{"compound": "beta-Si₃N₄", "system": "B_Si–C_Si complex, most stable configuration of each charge state", "method": "r2SCAN meta-GGA", "remark": "not checked against measurements", "relaxation volume (charge 0) [Å³]": -11.4}
{"compound": "amorphous In-Ga-Zn oxide (In:Ga:Zn = 2:2:1)", "system": "O atom (of a hydroxyl; neighbours Ga at 1.94 Å (which has 4 O), In at 2.23 Å (6 O), In at 2.36 Å (6 O); H at 0.984 Å; 0.98 Å from the defect) at interstitial H (charge -1; as a hydroxyl; nearest metals Ga at 2.6 Å, In at 2.6 Å, Ga at 2.6 Å, In at 2.7 Å and Ga at 3.1 Å)", "method": "LAK ΔSCF on r2SCAN geometries", "remark": "a learned potential made the glass; it may ionize in a larger cell; metals trap two of the electrons, and in HSE06 such forms are almost never as stable as charge +1; without the cell's charged background, about 0.2 eV higher per unit of positive charge", "core-level O 1s binding-energy shift (relative to its element's mean in the defect-free film) [eV]": 2.29}
{"compound": "perovskite SrTiO₃ with 1 Y and 1 Ta both substituting for Ti per 8 formula units", "system": "stress-free P1 cell, most stable ordering found, pseudocubic frame with a ≤ b ≤ c", "method": "r2SCAN+rVV10", "remark": "not checked against measurements; the cell is polar, so this may be a frozen ferroelectric's response; omits the quantum motion that keeps real SrTiO3 non-polar; includes local shifts around the defects", "ionic polarization from formal charges [μC/cm²]": 21.3}
{"compound": "Ru interstitial in amorphous SiBCN with an H content of 8%", "system": "ground-state site in each structural model, averaged over models", "method": "r2SCAN meta-GGA", "remark": "not checked against measurements; the glass is a bond-switching model; the guest binds to a flaw of the glass in some cells; charge or spin leaves the guest in some cells; inside a band", "transition level above valence band (+4/+3) [eV]": -1.17, "transition level above valence band (+3/+2) [eV]": -0.16}
{"compound": "C in place of one Rh atom 0.7 Å below the stepped Rh(211) surface", "system": "C relaxes off the site", "method": "rev-vdW-DF2", "remark": "metastable, as a structure with a displaced host atom lies lower", "height of C above the clean surface's top atoms [Å]": -2.04, "displacement of C from the lattice site [Å]": 1.73, "distance from C to the nearest Rh [Å]": 1.95, "Bader charge of C [e]": -0.46, "largest displacement of a host atom [Å]": 0.14}
{"compound": "Ti(CH3C(CH2)CH3)Cl3 adsorbed on Al-terminated γ-TiAl(110)", "method": "RPBE//rev-vdW-DF2", "remark": "the same calculation in rev-vdW-DF2 missed its lab check; some starts fell apart, so it may be short-lived", "formation energy (against Ti(s), CH4(g), HCl(g) and H2(g)) [eV]": -0.33}
{"compound": "amorphous InGaZnO4", "system": "O atom (bonded to 2 In and 2 Zn; 2.97 Å from the defect) at an O vacancy holding two H (charge 0; as two H on metals; the missing O was bonded to 1 In, 1 Ga and 1 Zn; nearest metals Ga at 1.8 Å, Zn at 2.2 Å, In at 2.3 Å, Zn at 2.8 Å and Ga at 3.6 Å)", "method": "HSE06 on r2SCAN geometries", "remark": "such values missed their lab check; a learned potential made the glass; includes a lasting rearrangement of the glass", "quadrupole coupling C_Q of ¹⁷O [MHz]": -1.70}
{"compound": "polar o-HfO₂ (Pca2_1) with a cation sublattice that is 12.5% Ta and 3.12% vacant, the vacancies compensating the Ta", "system": "fully relaxed Hf₂₇Ta₄O₆₄ supercell, one special quasi-random structure", "method": "r2SCAN meta-GGA", "remark": "not checked against measurements", "calculated band gap (counting any defect levels) [eV]": 4.0}
{"compound": "anatase (TiO₂)", "system": "Vac_Ti, charge 0, spin 1, about C1 symmetry, nucleus: O with 3 Ti at 1.87 to 2.15 Å, 3.53 Å from the atom with the most spin", "method": "r2SCAN on HSE06 geometries", "remark": "the state is in doubt", "quadrupole coupling eQVzz/h of ¹⁷O [MHz]": -2.23, "net spin on the atom (in its Voronoi cell) [electrons]": 0.014}
{"compound": "TiNi₂Cu", "space_group": "Pmmn, orthorhombic", "system": "orientation-averaged, single crystal, fully diffuse surfaces, a < b", "method": "RPBE + a Boltzmann size-effect model", "remark": "not checked against measurements; its bulk resistivity comes from a calculation that missed its lab check", "square-wire resistivity at 295 K (5 nm wide) [μΩ cm]": 47.1, "square-wire resistivity at 295 K (10 nm wide) [μΩ cm]": 32.5, "square-wire resistivity at 295 K (20 nm wide) [μΩ cm]": 25.1, "square-wire resistivity at 295 K (50 nm wide) [μΩ cm]": 20.8}
{"compound": "amorphous In-Ga-Zn-O (In:Ga:Zn = 3:1:2)", "system": "O atom (bonded to 1 In, 1 Ga and 2 Zn; 3.82 Å from the defect) at interstitial H (charge +1; as a hydroxyl; nearest metals In at 2.5 Å, Zn at 2.5 Å, Zn at 2.5 Å, Ga at 2.7 Å and Ga at 3.0 Å)", "method": "r2SCAN meta-GGA", "remark": "not checked against measurements; a learned potential made the glass; without the cell's charged background, about 0.2 eV higher per unit of positive charge; with the core hole its sign may differ", "initial-state O 1s binding-energy shift (relative to its element's mean in the defect-free film) [eV]": 0.15, "initial-state O 1s binding-energy shift (relative to the same atom without the defect) [eV]": 0.12}
{"compound": "pseudomorphic Mg on clean TaC(100)", "method": "r2SCAN+rVV10", "biaxial misfit strain (positive if stretched) (against fcc (100) at the same volume per atom) [%]": -0.6}
{"compound": "gaseous cyclo[CH(SiI3)CHCHCHCH]", "system": "10 Pa in a N₂ background of 100 Pa", "method": "unimolecular rate theory on PBE0-D3(BJ)", "remark": "the same calculation in ωB97M-V missed its lab check on main-group rates; faster routes may be missing", "log10 of an upper bound on the total one-step unimolecular decomposition rate in s⁻¹ (100 °C)": -17.4, "log10 of an upper bound on the total one-step unimolecular decomposition rate in s⁻¹ (200 °C)": -9.4, "log10 of an upper bound on the total one-step unimolecular decomposition rate in s⁻¹ (300 °C)": -4.2, "log10 of an upper bound on the total one-step unimolecular decomposition rate in s⁻¹ (400 °C)": -0.6, "temperature at which an upper bound on the total one-step unimolecular decomposition rate reaches 0.01 s⁻¹ [°C]": 360}
{"compound": "Ta(NMe2)5 adsorbed on bare TiN(100)", "system": "coverage 0.86 per nm², intact", "method": "r2SCAN+rVV10", "remark": "this method missed its lab check", "adsorption energy (negative if bound) [eV]": -1.99}
{"compound": "reaction [In(C₂O₄)(H₂O)₄]⁺ + C₂O₄²⁻ ⇌ [In(C₂O₄)₂(H₂O)₂]⁻ + 2 H₂O in aqueous solution", "system": "ligand, in any protonation state: oxalate", "method": "ωB97M-V/C-PCM//B3LYP-D4 with no outer waters", "remark": "the same calculation in ωB97M-V/SMD missed its lab check", "log10 of the binding constant at 25 °C": 27.7}
{"compound": "Al3Zr", "space_group": "I4/mmm", "system": "Al on Zr's site, D023 structure", "method": "r2SCAN meta-GGA", "relaxation volume (200-site supercell) [Å³]": -1.5, "distance from the defect atom to the nearest Al atom [Å]": 2.79, "displacement of the Al defect atom from the center of its site [Å]": 0.24, "Bader charge of the Al defect atom [e]": 0.06}